NaThSb2 (space group Pbcm, no. 57), (110) surface by r²SCAN+rVV10 => WF 3.76 eV
KGa3SnP4 (space group P3m1, no. 156), (11-20) surface by r²SCAN+rVV10 => WF 4.24 eV
WFe2Zn (space group Fm-3m), (110) surface by r2SCAN => WF 4.89 eV
CsAu5Ga8 (space group Cmmm, no. 65), (010) surface by r²SCAN+rVV10 => WF 2.69 eV
Pd2Ga2Al (space group P-3m1, no. 164), (11-20) surface by r2SCAN => WF 4.73 eV
Mn2FeC (space group P21/c), (011) surface by r2SCAN => WF 4.16 eV
MgZr2N3 (space group Immm), (001) surface by r2SCAN => WF 2.11 eV
HfCuSi (space group Pnma, no. 62), (001) surface by r2SCAN => WF 4.56 eV
Ta3Re2B2 (space group Cmmm, no. 65), (111) surface by r2SCAN => WF 4.84 eV
IrSn (space group P-62m, no. 189), (0001) surface by r2SCAN => WF 4.64 eV
hexagonal PdTe, (10-11) surface by r2SCAN => WF 4.82 eV
MgAl3 (space group R-3m, no. 166), (10-11) surface by PBEsol => WF 3.97 eV
Zr4WGe3 (space group P-31m, no. 162), (10-11) surface by r2SCAN => WF 3.44 eV
TiMo2 (space group P-3m1, no. 164), (01-11) surface by r²SCAN+rVV10 => WF 4.68 eV
Po5Te4I (space group C2/m, no. 12), (100) surface by r²SCAN+rVV10 => WF 4.92 eV
TlBaCu4Se4 (space group Cmmm, no. 65), (131) surface by r2SCAN => WF 4.49 eV
La3RuN5 (space group I4/mcm, no. 140), (100) surface by r²SCAN+rVV10 => WF 1.46 eV
WReSi2 (space group P-6m2, no. 187), (11-23) surface by r2SCAN => WF 4.54 eV
Ti2Ru4BeSi (space group I41/amd), (110) surface by r2SCAN => WF 4.57 eV
Fe2CoRh (space group P4/mmm, no. 123), (103) surface by r2SCAN => WF 4.49 eV
Nb3Mo4 (space group R-3m, no. 166), (10-17) surface by r2SCAN => WF 4.51 eV
Sc2B2Se (space group P-6m2), (11-23) surface by r2SCAN => WF 3.59 eV
Sr2HfTaO6 (space group P2_1/c, no. 14), (110) surface by r²SCAN+rVV10 => WF 2.86 eV
rutile NbO2, (110) surface by r²SCAN+rVV10 => WF 4.03 eV
ErNbRuOs (space group F-43m, no. 216), (110) surface by r2SCAN => WF 3.94 eV
TiWO4 (space group P2_1/c, no. 14), (011) surface by r²SCAN+rVV10 => WF 5.09 eV
Nd3MoCr2B12 (space group C2/m, no. 12), (110) surface by r2SCAN => WF 3.70 eV
YNi2InO7 (space group Imma, no. 74), (010) surface, spin-restricted by r²SCAN+U => WF 3.78 eV
RbAu2Ga (space group Pmna), (001) surface by r2SCAN => WF 2.86 eV
CaLuHf2N4 (space group P2/m), (111) surface by r2SCAN => WF 1.81 eV
Mo2TcSi (space group P4_2/mmc, no. 131), (212) surface by r2SCAN => WF 4.16 eV
WB2 (space group Pmmn, no. 59), (010) surface by r2SCAN => WF 4.64 eV